FeMnPt6 in P4/mmm, tetragonal, (100) in-plane biaxial strain of +0.8% by PET-OMat-S (machine-learned potential) → strain energy per atom 1.318 meV atom⁻¹, average of the two in-plane principal stresses (tension taken as positive) 1.708 GPa